Relaxed structures from a DFT study of these cases:
- an O vacancy with added H near the interface of amorphous La2O3 on amorphous SiO2
- an O vacancy near the interface of amorphous La2O3 on amorphous SiO2

They can include metastable forms and reference structures, such as a clean host or a free molecule. Learned potentials proposed many of the starting structures, and made any amorphous part.

A periodic cell (HLa36O123Si35, charge +2, net moment 1 μB), relaxed in HSE06:
195
Lattice="11 0 0 0 11 0 0 0 26.0342" pbc="T T T"
O 4.603 5.752 0.02
Si 1.43 3.813 0.065
O 5.61 8.134 0.221
O 0.896 8.085 0.289
La 1.282 0.756 0.436
O 7.35 10.838 0.445
O 9.887 0.429 0.822
La 8.688 2.955 0.752
La 10.464 6.172 0.835
O 2.741 3.237 0.888
O 0.102 3.388 0.888
O 2.997 10.389 1.035
La 2.888 7.136 1.251
O 6.122 3.292 1.512
O 8.836 4.93 2.2
La 7.127 9.118 2.28
O 5.374 10.723 2.323
O 1.077 6.111 2.517
La 6.49 5.35 2.669
O 1.175 0.638 2.88
O 8.601 2.083 2.881
O 4.125 5.855 2.886
O 9.367 8.344 2.916
La 9.955 0.095 3.293
La 2.675 4.069 3.311
O 2.721 8.377 3.345
La 3.216 10.737 3.386
La 6.409 1.582 3.464
O 6.433 7.518 3.854
La 0.489 7.725 4.065
O 7.783 10.474 4.117
O 3.661 2.22 4.269
La 9.504 3.964 4.304
O 6.832 4.069 4.456
La 4.101 7.205 4.819
O 0.909 4.014 4.853
O 10.222 1.719 5.029
La 8.359 8.175 5.277
O 10.371 9.433 5.403
La 1.425 1.778 5.642
O 3.663 5.085 5.585
O 9.456 6.116 5.574
O 2.51 10.688 5.741
O 6.46 1.514 5.779
O 1.841 7.463 6.014
La 5.362 3.522 6.228
La 8.589 0.828 6.405
La 1.576 5.26 6.858
La 1.288 9.537 7.151
O 8.836 3.053 7.515
O 1.619 2.896 7.654
O 10.67 0.319 7.917
La 8.685 5.51 7.917
O 8.348 8.081 7.913
La 5.162 10.572 7.942
O 6.288 4.812 8.068
O 4.991 1.94 8.308
H 7.465 8.311 8.254
O 7.438 0.233 8.375
O 10.933 5.398 8.584
O 3.036 9.862 8.674
O 2.939 5.348 8.872
La 10.653 2.761 9.11
La 7.144 2.577 9.216
La 4.921 6.582 9.238
La 3.197 2.875 9.396
O 5.788 8.829 9.432
La 9.344 10.154 9.431
O 8.562 4.454 10.077
O 9.193 1.393 10.336
La 1.256 5.976 10.504
O 0.24 8.942 10.625
O 1.181 3.682 10.702
O 2.51 1.186 10.895
La 2.514 9.831 10.922
O 3.296 7.257 11.108
O 6.158 6.501 11.2
O 6.578 2.384 11.55
O 4.193 3.791 11.477
O 8.483 9.887 11.597
La 6.399 8.825 11.667
La 8.051 5.268 12.099
O 4.81 10.48 12.318
Si 5.407 3.144 12.361
La 8.575 1.19 12.469
La 2.014 2.604 12.586
O 10.688 6.286 12.63
La 10.265 8.782 12.801
La 4.3 6.085 12.863
O 1.96 5.086 13.143
O 0.114 1.494 13.16
O 6.008 4.394 13.177
O 1.514 9.68 13.197
O 4.614 2.025 13.289
O 8.899 3.405 13.315
O 8.169 7.566 13.336
Si 4.76 0.418 13.614
Si 0.603 5.658 13.82
O 5.684 7.725 13.881
O 9.625 10.709 14.152
O 3.393 0.165 14.444
O 6.142 0.274 14.502
Si 10.708 0.82 14.584
Si 7.136 7.741 14.588
Si 2.098 10.195 14.598
O 10.821 4.529 14.695
Si 9.523 3.54 14.791
O 0.997 6.877 14.873
O 0.983 0.137 15.348
O 9.995 2.088 15.372
O 3.543 6.329 15.423
O 2.577 8.892 15.442
O 7.392 9.148 15.368
O 8.344 4.146 15.732
O 7.415 6.595 15.7
Si 2.259 7.352 15.766
Si 6.708 10.518 15.851
O 5.675 4.751 16.178
Si 7.264 5.155 16.391
Si 4.253 5.377 16.604
O 7.772 0.436 16.657
O 5.444 10.237 16.819
O 3.133 4.254 16.925
O 2.09 7.264 17.37
O 0.959 2.871 17.721
O 4.487 6.361 17.861
Si 8.26 1.157 18.022
O 7.612 5.182 17.981
O 9.87 1.324 18.125
O 7.561 2.607 18.183
Si 2.377 3.51 18.152
Si 3.349 7.392 18.405
Si 5.181 9.864 18.366
O 3.922 8.877 18.461
O 3.391 2.353 18.621
Si 10.748 2.534 18.752
O 9.766 3.818 18.921
Si 8.148 3.95 18.887
O 6.526 9.149 18.964
O 4.819 0.202 19.202
O 7.821 0.34 19.335
O 1.975 4.541 19.341
Si 3.762 1.273 19.757
O 2.905 6.921 19.856
Si 7.579 9.888 19.954
O 0.384 2.154 20.204
O 9.029 9.201 20.201
O 2.433 0.502 20.26
O 7.618 4.082 20.406
Si 2.51 5.505 20.514
O 4.406 2.121 20.987
Si 1.102 0.976 21.059
O 3.812 4.765 21.102
O 0.034 10.782 21.145
O 0.322 8.193 21.16
Si 10.244 9.391 21.275
O 6.77 10.035 21.344
O 1.476 5.914 21.702
Si 4.39 3.479 21.854
Si 7.436 3.833 21.976
Si 1.325 7.464 22.198
O 2.845 8.088 22.225
O 5.863 3.837 22.368
O 1.629 1.486 22.513
O 8.016 2.392 22.472
O 9.549 9.373 22.726
O 8.103 5.033 22.811
Si 6.315 10.021 22.854
O 3.517 3.249 23.21
O 4.76 9.647 23.151
Si 3.849 8.325 23.442
O 6.434 0.489 23.523
O 0.801 7.721 23.706
O 7.18 8.947 23.697
Si 7.559 1.639 23.836
Si 2.465 2.105 23.751
O 4.866 7.132 23.81
Si 8.768 8.672 23.92
O 9.053 7.105 24.06
Si 8.312 5.676 24.269
O 8.834 0.894 24.53
O 1.387 2.869 24.718
O 3.371 1.227 24.768
O 2.996 8.612 24.812
O 0.912 10.267 24.761
O 6.944 2.646 24.912
Si 1.288 8.747 24.909
O 6.904 6.015 25.032
O 9.183 4.827 25.287
Si 5.525 6.833 25.284
O 9.164 9.325 25.345
La 4.867 3.476 25.694
Si 8.81 10.85 25.809
O 1.521 5.385 25.877
La 4.833 10.51 25.943

A periodic cell (HLa36O123Si35, charge +2, net moment 1 μB), relaxed in HSE06:
195
Lattice="11 0 0 0 11 0 0 0 26.0342" pbc="T T T"
Si 1.44 3.796 0.057
O 4.585 5.786 0.053
O 5.637 8.146 0.244
O 0.91 8.082 0.271
La 1.324 0.732 0.468
O 7.389 10.829 0.502
O 9.93 0.432 0.845
La 8.707 2.956 0.784
La 10.506 6.161 0.785
O 2.753 3.228 0.884
O 0.118 3.397 0.904
O 3.024 10.317 1.071
La 2.901 7.231 1.294
O 6.122 3.324 1.547
O 8.858 4.95 2.216
La 7.189 9.113 2.376
O 5.39 10.745 2.36
O 1.113 6.133 2.482
La 6.514 5.378 2.717
O 1.233 0.656 2.939
O 8.605 2.088 2.913
O 4.152 5.897 2.917
O 9.42 8.459 2.889
La 10 0.064 3.327
La 2.668 4.133 3.267
O 2.703 8.399 3.406
La 3.245 10.71 3.423
La 6.413 1.603 3.466
O 6.473 7.523 3.933
La 0.393 7.635 4.113
O 7.821 10.5 4.212
O 3.643 2.329 4.304
La 9.512 3.979 4.321
O 6.867 4.04 4.484
O 0.915 4.069 4.836
La 4.095 7.24 4.865
O 10.261 1.75 5.04
O 10.492 9.479 5.36
O 9.545 6.204 5.541
La 8.362 8.27 5.479
La 1.475 1.829 5.59
O 3.647 5.138 5.638
O 6.272 1.425 5.796
O 2.743 10.782 5.873
O 1.834 7.502 6.071
La 5.316 3.555 6.2
La 8.559 0.92 6.389
La 1.538 5.29 6.859
La 1.316 9.59 7.13
O 8.769 3.08 7.48
O 1.551 2.902 7.643
La 5.042 10.811 7.606
O 10.572 0.264 7.9
O 8.449 8.085 7.853
La 8.68 5.685 7.953
O 6.231 4.859 8.094
O 4.91 2.049 8.232
O 7.333 0.272 8.274
O 10.906 5.422 8.596
H 6.748 8.595 8.72
O 3.099 9.931 8.672
O 2.898 5.331 8.889
La 10.574 2.789 9.089
La 7.096 2.635 9.185
La 4.882 6.498 9.195
O 5.962 8.799 9.271
La 9.199 10.043 9.287
La 3.108 2.875 9.4
O 8.53 4.497 10.069
O 9.09 1.417 10.264
La 1.211 6.004 10.505
O 0.234 8.875 10.584
O 1.113 3.69 10.705
O 2.459 1.195 10.915
La 2.47 9.845 10.884
O 3.294 7.286 11.08
O 6.128 6.513 11.19
O 6.538 2.418 11.522
O 4.142 3.798 11.472
O 8.426 9.847 11.528
La 6.389 8.792 11.723
La 8.011 5.254 12.1
Si 5.36 3.149 12.349
O 4.813 10.467 12.301
La 8.539 1.179 12.385
La 1.954 2.616 12.589
O 10.645 6.289 12.642
La 10.236 8.778 12.732
La 4.255 6.09 12.849
O 0.061 1.469 13.114
O 1.929 5.11 13.124
O 5.954 4.4 13.173
O 1.482 9.643 13.164
O 4.587 2.012 13.271
O 8.852 3.378 13.298
O 8.118 7.588 13.318
Si 4.732 0.406 13.599
Si 0.569 5.653 13.82
O 5.656 7.718 13.895
O 9.572 10.686 14.095
O 3.354 0.139 14.407
O 6.099 0.256 14.507
Si 10.656 0.79 14.537
Si 7.112 7.734 14.601
Si 2.06 10.166 14.565
O 10.803 4.484 14.656
Si 9.493 3.507 14.768
O 0.962 6.84 14.904
O 0.935 0.108 15.299
O 9.966 2.056 15.345
O 3.52 6.312 15.422
O 2.54 8.87 15.419
O 7.364 9.138 15.382
O 8.332 4.128 15.722
O 7.417 6.577 15.689
Si 2.235 7.333 15.772
Si 6.684 10.515 15.856
O 5.669 4.744 16.177
Si 7.258 5.138 16.39
O 7.758 0.436 16.649
Si 4.245 5.368 16.602
O 5.434 10.233 16.84
O 3.132 4.242 16.935
O 2.086 7.261 17.378
O 0.962 2.856 17.729
O 4.486 6.359 17.851
Si 8.256 1.149 18.016
O 7.611 5.167 17.979
O 9.866 1.318 18.117
O 7.557 2.598 18.19
Si 2.378 3.496 18.163
Si 3.348 7.382 18.409
Si 5.179 9.854 18.387
O 3.918 8.868 18.476
O 3.396 2.342 18.634
Si 10.746 2.522 18.757
O 9.764 3.806 18.925
Si 8.146 3.939 18.894
O 6.521 9.135 18.987
O 4.82 0.19 19.224
O 7.824 0.324 19.325
O 1.974 4.527 19.352
Si 3.758 1.26 19.772
O 2.918 6.898 19.86
Si 7.586 9.879 19.963
O 0.378 2.14 20.211
O 9.037 9.19 20.203
O 2.425 0.488 20.259
O 7.623 4.071 20.417
Si 2.511 5.489 20.525
O 4.397 2.102 21.008
Si 1.1 0.965 21.069
O 3.802 4.742 21.126
O 0.344 8.194 21.149
O 0.027 10.778 21.163
Si 10.251 9.377 21.279
O 6.798 10.045 21.361
O 1.477 5.911 21.707
Si 4.387 3.458 21.878
Si 7.437 3.833 21.991
Si 1.342 7.465 22.193
O 2.868 8.076 22.226
O 5.862 3.822 22.377
O 1.645 1.469 22.518
O 8.028 2.404 22.508
O 9.557 9.335 22.729
O 8.085 5.051 22.819
Si 6.333 10.024 22.869
O 4.777 9.649 23.146
O 3.528 3.22 23.241
Si 3.868 8.328 23.444
O 6.452 0.488 23.548
O 0.809 7.736 23.695
O 7.192 8.95 23.718
Si 2.477 2.067 23.772
O 4.888 7.141 23.829
Si 7.569 1.644 23.87
Si 8.778 8.668 23.943
O 9.047 7.099 24.117
Si 8.298 5.666 24.29
O 8.844 0.906 24.572
O 1.387 2.822 24.734
O 3.378 1.19 24.793
O 3.009 8.619 24.807
O 0.933 10.278 24.77
O 6.941 2.641 24.948
Si 1.305 8.756 24.899
O 6.889 5.988 25.06
O 9.177 4.801 25.286
Si 5.527 6.843 25.312
O 9.193 9.338 25.352
La 4.882 3.516 25.715
O 1.53 5.362 25.838
Si 8.841 10.851 25.845
La 4.882 10.505 25.988

A periodic cell (HLa36O123Si35, charge +1), relaxed in HSE06:
195
Lattice="11 0 0 0 11 0 0 0 26.0342" pbc="T T T"
Si 1.353 3.857 0.054
O 5.604 8.119 0.221
O 0.9 8.157 0.277
La 1.256 0.808 0.436
O 7.342 10.81 0.493
La 8.711 2.977 0.8
O 9.884 0.4 0.854
O 0.096 3.225 0.856
O 2.708 3.35 0.868
La 10.312 6.403 0.904
O 2.974 10.419 1.032
La 2.81 7.089 1.261
O 6.066 3.303 1.569
O 8.825 4.898 2.244
La 7.156 9.047 2.334
O 5.347 10.678 2.353
O 1.016 6.093 2.476
O 9.376 8.143 2.611
La 6.496 5.356 2.746
O 1.181 0.689 2.881
O 8.579 2.057 2.927
O 4.12 5.838 2.885
La 9.985 0.072 3.317
La 2.681 4.055 3.301
O 2.665 8.331 3.356
La 3.164 10.667 3.374
La 6.371 1.558 3.454
O 6.409 7.505 3.952
La 0.377 7.544 4.134
O 7.808 10.381 4.139
O 3.663 2.227 4.269
La 9.493 3.945 4.34
O 6.869 4.07 4.504
La 4.069 7.212 4.849
O 0.914 4.045 4.854
O 10.271 1.701 5.036
O 10.375 9.378 5.218
O 9.497 6.165 5.513
La 8.301 8.215 5.49
La 1.475 1.787 5.624
O 3.672 5.068 5.601
O 6.411 1.488 5.748
O 2.506 10.684 5.728
O 1.822 7.427 6.05
La 5.375 3.534 6.244
La 8.576 0.894 6.406
H 5.291 8.241 6.819
La 1.592 5.242 6.884
La 1.215 9.518 7.114
O 8.802 3.047 7.481
O 1.577 2.869 7.68
O 10.523 0.117 7.829
O 8.562 8.035 7.807
La 8.69 5.658 7.94
La 5.086 10.56 7.94
O 6.297 4.88 8.058
O 7.372 0.174 8.315
O 4.975 1.979 8.297
O 10.933 5.377 8.591
O 2.905 9.942 8.632
O 2.963 5.389 8.875
La 10.604 2.855 9.143
La 7.132 2.61 9.194
La 4.924 6.683 9.174
La 9.166 9.944 9.264
La 3.179 2.894 9.407
O 5.438 9.012 9.66
O 8.581 4.463 10.074
O 9.126 1.418 10.248
La 1.235 6.066 10.503
O 0.322 8.674 10.627
O 1.168 3.699 10.715
O 2.555 1.189 10.906
La 2.617 9.789 10.886
O 3.284 7.254 11.129
O 6.173 6.542 11.152
O 6.555 2.364 11.53
O 4.183 3.787 11.501
O 8.491 9.834 11.527
La 6.37 8.848 11.726
La 8.052 5.283 12.087
La 8.595 1.171 12.363
Si 5.407 3.135 12.363
O 4.773 10.477 12.395
La 2.006 2.598 12.573
O 10.688 6.255 12.638
La 10.293 8.756 12.727
La 4.297 6.066 12.832
O 0.087 1.493 13.129
O 6.027 4.395 13.153
O 1.971 5.075 13.175
O 1.533 9.716 13.153
O 4.622 2.04 13.325
O 8.878 3.391 13.293
O 8.196 7.552 13.357
Si 4.738 0.437 13.668
Si 0.601 5.633 13.829
O 5.704 7.679 13.899
O 9.597 10.693 14.089
O 3.366 0.202 14.501
O 6.121 0.283 14.548
Si 10.669 0.801 14.542
Si 7.158 7.723 14.6
Si 2.079 10.207 14.575
O 10.809 4.5 14.691
Si 9.503 3.515 14.767
O 0.982 6.854 14.889
O 0.935 0.116 15.321
O 9.968 2.063 15.352
O 3.542 6.336 15.419
O 2.555 8.89 15.407
O 7.387 9.142 15.37
O 8.336 4.13 15.725
O 7.443 6.596 15.731
Si 2.252 7.353 15.754
Si 6.718 10.512 15.864
O 5.681 4.762 16.182
Si 7.274 5.148 16.396
Si 4.26 5.395 16.599
O 7.797 0.425 16.658
O 3.145 4.272 16.94
O 5.472 10.229 16.856
O 2.096 7.285 17.363
O 0.981 2.871 17.725
O 4.496 6.386 17.852
Si 8.282 1.156 18.014
O 7.621 5.17 17.989
O 9.892 1.323 18.124
O 7.583 2.605 18.182
Si 2.391 3.52 18.161
Si 3.351 7.406 18.399
Si 5.19 9.868 18.398
O 3.921 8.893 18.478
O 3.408 2.364 18.63
Si 10.768 2.534 18.752
O 9.787 3.819 18.913
Si 8.169 3.943 18.893
O 6.52 9.149 19.023
O 4.83 0.213 19.221
O 7.833 0.345 19.324
O 1.978 4.544 19.354
Si 3.772 1.287 19.771
O 2.905 6.926 19.847
Si 7.587 9.912 19.979
O 0.392 2.156 20.209
O 9.035 9.218 20.215
O 2.442 0.514 20.266
O 7.663 4.066 20.421
Si 2.517 5.517 20.52
O 4.418 2.138 20.995
Si 1.115 0.987 21.075
O 3.826 4.782 21.098
O 0.316 8.2 21.156
O 0.048 10.792 21.169
Si 10.248 9.404 21.292
O 6.803 10.118 21.371
O 1.487 5.933 21.708
Si 4.407 3.499 21.859
Si 7.462 3.825 21.994
Si 1.327 7.486 22.2
O 2.84 8.122 22.204
O 5.884 3.858 22.355
O 1.653 1.511 22.516
O 8.018 2.38 22.502
O 9.544 9.378 22.736
O 8.14 5.008 22.841
Si 6.307 10.072 22.87
O 4.749 9.691 23.106
O 3.537 3.276 23.21
Si 3.844 8.373 23.42
O 6.406 0.526 23.569
O 0.804 7.763 23.701
O 7.165 8.99 23.705
Si 2.474 2.144 23.763
O 4.863 7.182 23.78
Si 7.554 1.655 23.884
Si 8.747 8.688 23.928
O 9.005 7.118 24.059
Si 8.287 5.679 24.298
O 8.815 0.884 24.572
O 1.386 2.93 24.687
O 0.91 10.321 24.728
O 3.372 1.279 24.795
O 2.999 8.666 24.789
O 6.958 2.681 24.948
Si 1.293 8.806 24.897
O 6.845 5.995 25.003
Si 5.48 6.839 25.265
O 9.148 4.889 25.366
O 9.158 9.321 25.354
La 4.848 3.491 25.732
O 1.34 5.427 25.884
Si 8.797 10.836 25.851
O 4.513 5.769 25.985
La 4.833 10.491 25.996

A periodic cell (HLa36O123Si35, charge +1), relaxed in HSE06:
195
Lattice="11 0 0 0 11 0 0 0 26.0342" pbc="T T T"
Si 1.362 3.867 0.078
O 5.617 8.147 0.227
O 0.919 8.198 0.248
La 1.277 0.81 0.456
O 7.367 10.821 0.509
La 8.733 3.009 0.808
O 9.91 0.418 0.867
O 0.121 3.212 0.89
O 2.731 3.371 0.876
La 10.339 6.468 0.878
O 2.992 10.392 1.026
La 2.814 7.196 1.31
O 6.105 3.396 1.59
O 8.87 4.94 2.268
O 5.371 10.743 2.328
La 7.168 9.069 2.397
O 1.012 6.192 2.512
O 9.397 8.218 2.551
La 6.554 5.436 2.811
O 1.204 0.673 2.933
O 8.599 2.08 2.933
O 4.172 5.888 2.893
La 9.991 0.039 3.328
La 2.72 4.124 3.279
La 6.373 1.623 3.422
O 2.794 8.384 3.357
La 3.219 10.654 3.356
O 6.418 7.596 4.061
O 3.701 2.278 4.244
La 0.106 7.429 4.242
O 7.803 10.435 4.159
La 9.535 3.931 4.311
O 6.883 4.114 4.531
O 0.938 4.027 4.822
La 4.056 7.243 4.867
O 10.297 1.658 5.041
O 10.295 9.386 5.316
La 1.546 1.756 5.505
O 9.539 6.101 5.521
O 3.676 5.067 5.578
O 6.421 1.576 5.715
La 8.107 8.501 5.816
O 2.636 10.662 5.762
O 1.765 7.405 6.046
La 5.371 3.552 6.228
La 8.543 0.984 6.396
La 1.634 5.19 6.859
H 5.337 8.09 6.893
La 1.243 9.505 7.064
O 7.509 10.226 7.451
O 1.722 2.773 7.594
O 8.824 3.056 7.579
O 10.622 0.251 7.934
La 8.836 5.616 7.906
La 5.106 10.44 7.884
O 8.905 7.875 7.977
O 6.243 4.868 8.102
O 5.151 1.844 8.376
O 0 5.187 8.573
O 2.956 9.705 8.59
O 2.986 5.281 8.88
La 10.708 2.537 8.983
La 4.897 6.668 9.201
La 9.268 9.816 9.222
La 7.118 2.925 9.303
La 3.265 2.793 9.364
O 5.532 9.016 9.649
O 8.915 1.385 10.074
O 8.468 4.653 10.17
La 1.237 5.837 10.485
O 1.184 3.532 10.649
O 0.231 8.857 10.569
O 2.557 1.103 10.828
La 2.558 9.714 10.841
O 3.216 7.202 11.097
O 6.083 6.545 11.224
O 4.172 3.743 11.487
O 8.475 9.83 11.465
O 6.551 2.375 11.591
La 6.366 8.854 11.745
La 8.015 5.34 12.201
La 8.575 1.161 12.268
Si 5.377 3.125 12.402
O 4.751 10.456 12.396
La 2.011 2.507 12.525
O 10.655 6.253 12.624
La 10.27 8.766 12.691
La 4.263 6.075 12.836
O 0.057 1.445 13.069
O 1.911 5.011 13.105
O 1.52 9.662 13.127
O 5.956 4.393 13.208
O 4.582 2.013 13.335
O 8.85 3.355 13.279
O 8.166 7.613 13.372
Si 4.709 0.407 13.673
Si 0.572 5.604 13.799
O 5.679 7.68 13.935
O 9.534 10.686 14.04
O 3.325 0.174 14.488
Si 10.63 0.771 14.493
O 6.087 0.257 14.557
Si 7.133 7.739 14.63
Si 2.05 10.163 14.552
Si 9.481 3.483 14.749
O 10.769 4.489 14.671
O 0.991 6.804 14.865
O 0.884 0.063 15.272
O 9.975 2.038 15.323
O 3.534 6.3 15.414
O 2.536 8.855 15.39
O 7.359 9.135 15.435
O 8.32 4.096 15.718
O 7.457 6.569 15.706
Si 2.244 7.318 15.745
Si 6.697 10.525 15.887
O 5.686 4.747 16.199
Si 7.279 5.131 16.396
O 7.787 0.459 16.641
Si 4.263 5.379 16.605
O 5.462 10.268 16.895
O 3.153 4.257 16.96
O 2.091 7.266 17.354
O 0.987 2.86 17.736
O 4.498 6.391 17.84
Si 8.277 1.171 18.007
O 7.64 5.177 17.985
O 9.886 1.333 18.12
O 7.581 2.618 18.2
Si 2.397 3.506 18.18
Si 3.347 7.402 18.391
Si 5.18 9.869 18.428
O 3.911 8.89 18.474
O 3.413 2.352 18.651
Si 10.768 2.535 18.76
O 9.795 3.826 18.916
Si 8.177 3.956 18.904
O 6.509 9.14 19.048
O 4.82 0.197 19.276
O 7.823 0.34 19.3
O 1.978 4.531 19.37
Si 3.767 1.283 19.805
O 2.905 6.917 19.837
Si 7.596 9.915 19.976
O 0.381 2.159 20.22
O 9.05 9.229 20.196
O 2.431 0.518 20.293
O 7.676 4.091 20.432
Si 2.518 5.516 20.526
O 4.411 2.141 21.023
Si 1.107 1.001 21.101
O 3.827 4.787 21.11
O 0.334 8.218 21.134
O 0.038 10.808 21.199
Si 10.253 9.408 21.286
O 6.847 10.145 21.381
O 1.49 5.947 21.71
Si 4.408 3.508 21.878
Si 7.468 3.849 22.006
Si 1.343 7.507 22.184
O 2.86 8.134 22.182
O 5.888 3.87 22.359
O 1.654 1.541 22.531
O 8.031 2.41 22.521
O 9.537 9.352 22.721
O 8.132 5.039 22.856
Si 6.323 10.103 22.869
O 4.762 9.724 23.068
O 3.544 3.294 23.235
Si 3.862 8.405 23.395
O 6.419 0.554 23.575
O 0.816 7.801 23.68
O 7.167 9.026 23.725
Si 2.481 2.16 23.785
O 4.889 7.226 23.771
Si 7.564 1.682 23.901
Si 8.746 8.707 23.939
O 8.98 7.136 24.109
Si 8.265 5.692 24.323
O 8.826 0.917 24.593
O 1.391 2.944 24.709
O 0.926 10.365 24.714
O 3.377 1.288 24.811
O 3.015 8.712 24.757
Si 1.314 8.848 24.87
O 6.96 2.702 24.968
O 6.811 5.98 25.022
Si 5.465 6.872 25.27
O 9.191 9.355 25.345
O 9.139 4.908 25.384
La 4.872 3.567 25.753
O 1.323 5.437 25.92
Si 8.819 10.857 25.866
O 4.459 5.829 25.971
La 4.867 10.517 25.99

A periodic cell (HLa36O123Si35, net moment 1 μB), relaxed in HSE06:
195
Lattice="11 0 0 0 11 0 0 0 26.0342" pbc="T T T"
Si 1.343 3.856 0.048
O 5.589 8.11 0.2
O 0.899 8.156 0.284
La 1.237 0.812 0.44
O 7.323 10.801 0.464
O 9.864 0.397 0.844
La 8.701 2.971 0.825
O 0.086 3.208 0.835
O 2.696 3.344 0.86
La 10.285 6.412 0.941
O 2.951 10.423 1.023
La 2.797 7.048 1.268
O 6.067 3.293 1.563
O 8.822 4.875 2.26
La 7.134 9.033 2.305
O 5.329 10.669 2.333
O 1.009 6.08 2.475
O 9.318 8.089 2.549
La 6.502 5.342 2.75
O 1.163 0.691 2.859
O 8.56 2.046 2.929
O 4.118 5.793 2.87
La 9.968 0.073 3.318
La 2.7 3.998 3.317
O 2.689 8.299 3.35
La 3.146 10.664 3.372
La 6.349 1.532 3.483
O 6.383 7.481 3.916
O 7.787 10.361 4.103
O 3.689 2.142 4.187
La 0.403 7.513 4.164
La 9.471 3.936 4.394
O 6.887 4.072 4.515
La 4.077 7.18 4.843
O 0.927 4.004 4.856
O 10.248 1.686 5.041
O 10.394 9.374 5.13
La 8.315 8.191 5.425
O 9.565 6.179 5.459
La 1.438 1.752 5.647
O 3.692 5.014 5.591
O 2.468 10.664 5.709
O 6.412 1.469 5.762
O 1.85 7.4 6.053
La 5.439 3.557 6.294
La 8.582 0.842 6.445
H 5.283 8.267 6.776
La 1.599 5.209 6.882
La 1.22 9.499 7.143
O 8.787 2.993 7.468
O 1.572 2.847 7.679
O 8.617 8.139 7.677
O 10.539 0.084 7.791
La 5.113 10.554 7.944
O 6.321 4.943 8.054
La 8.695 5.774 8.086
O 4.98 2.001 8.291
O 7.366 0.18 8.36
O 10.938 5.362 8.57
O 2.921 9.964 8.615
O 2.949 5.354 8.864
La 10.585 2.857 9.136
La 7.153 2.575 9.209
La 4.889 6.68 9.189
La 9.202 9.88 9.305
La 3.177 2.88 9.412
O 5.445 8.978 9.634
O 8.602 4.375 10.062
O 9.152 1.419 10.244
La 1.2 6.031 10.511
O 0.335 8.907 10.564
O 1.166 3.703 10.727
O 2.563 1.195 10.92
La 2.584 9.801 10.882
O 3.206 7.238 11.109
O 6.055 6.5 11.188
O 6.56 2.372 11.54
O 4.184 3.783 11.501
O 8.467 9.945 11.571
La 6.424 8.824 11.688
La 8.074 5.354 12.021
La 8.613 1.212 12.364
Si 5.416 3.15 12.369
O 4.823 10.475 12.377
La 2.029 2.602 12.59
O 10.742 6.277 12.674
La 10.251 8.764 12.671
La 4.298 6.078 12.825
O 0.107 1.502 13.136
O 6.022 4.407 13.169
O 1.994 5.052 13.229
O 1.519 9.678 13.168
O 4.629 2.042 13.323
O 8.911 3.461 13.28
O 8.195 7.57 13.39
Si 4.75 0.435 13.644
Si 0.63 5.641 13.869
O 5.699 7.708 13.901
O 9.604 10.699 14.097
O 3.362 0.197 14.455
Si 10.674 0.808 14.541
O 6.111 0.298 14.564
Si 7.144 7.74 14.613
Si 2.075 10.204 14.57
O 10.823 4.522 14.74
Si 9.512 3.545 14.761
O 1.013 6.851 14.937
O 0.946 0.13 15.323
O 9.958 2.077 15.337
O 2.568 8.913 15.438
O 7.377 9.149 15.403
O 3.575 6.365 15.453
O 8.34 4.14 15.734
O 7.416 6.611 15.75
Si 2.278 7.374 15.779
Si 6.703 10.522 15.87
O 5.686 4.752 16.215
Si 7.278 5.156 16.4
Si 4.274 5.407 16.62
O 7.779 0.432 16.676
O 5.451 10.24 16.86
O 3.145 4.292 16.954
O 2.117 7.304 17.39
O 0.99 2.869 17.731
O 4.51 6.383 17.888
Si 8.281 1.168 18.017
O 7.636 5.186 17.996
O 9.892 1.33 18.117
O 7.586 2.618 18.187
Si 2.395 3.53 18.168
Si 3.367 7.409 18.426
Si 5.196 9.878 18.403
O 3.939 8.894 18.523
O 3.42 2.38 18.637
Si 10.771 2.535 18.75
O 9.796 3.824 18.916
Si 8.178 3.955 18.894
O 6.539 9.168 19.011
O 4.841 0.225 19.227
O 7.846 0.368 19.342
O 1.971 4.543 19.367
Si 3.78 1.296 19.772
O 2.905 6.925 19.868
Si 7.596 9.928 19.978
O 0.386 2.149 20.209
O 9.041 9.228 20.207
O 2.448 0.521 20.257
O 7.673 4.073 20.423
Si 2.513 5.516 20.533
O 4.424 2.14 21
Si 1.121 0.986 21.072
O 3.825 4.781 21.104
O 0.3 8.185 21.16
O 0.066 10.78 21.168
Si 10.249 9.402 21.293
O 6.804 10.118 21.367
O 1.482 5.927 21.721
Si 4.413 3.502 21.865
Si 7.469 3.821 21.993
Si 1.315 7.482 22.21
O 2.821 8.132 22.2
O 5.89 3.868 22.348
O 1.66 1.513 22.508
O 8.012 2.369 22.491
O 9.534 9.387 22.73
O 8.16 4.991 22.844
Si 6.298 10.074 22.863
O 4.739 9.692 23.084
O 3.542 3.274 23.212
Si 3.831 8.38 23.412
O 6.392 0.53 23.557
O 0.794 7.76 23.709
O 7.156 8.991 23.695
Si 2.474 2.146 23.763
O 4.847 7.183 23.759
Si 7.547 1.65 23.878
Si 8.738 8.687 23.919
O 8.994 7.117 24.029
Si 8.284 5.679 24.297
O 8.806 0.867 24.55
O 1.382 2.936 24.672
O 0.896 10.317 24.724
O 3.368 1.276 24.79
O 2.992 8.674 24.781
O 6.957 2.68 24.938
Si 1.286 8.805 24.906
O 6.831 5.997 24.971
Si 5.465 6.832 25.243
O 9.15 9.313 25.346
O 9.131 4.904 25.383
La 4.844 3.477 25.747
Si 8.783 10.83 25.839
O 1.33 5.425 25.878
O 4.501 5.756 25.955
La 4.812 10.487 26.001
